Formula	Symmetry	Theory	Work function Φ [eV]
Cs2Pt3Ge3(001) surface	Cmcm, #63	r2SCAN	2.2